DFT results

[DFT-PBEsol] Mo₂V₄MnTi (Pmmn, #59), -2.4% isotropic strain within the (001) plane: volume = 13 Å^3/atom